First-principles data

We ran derived from HSE06, and from the study of self-trapping (r2SCAN+rVV10, with the carrier's self-interaction removed), with any spin-orbit correction on BiSbF₇ (P1) and found that its calculated Eg (incl. any SOC shift) − small electron polaron level depth is 1.39 eV.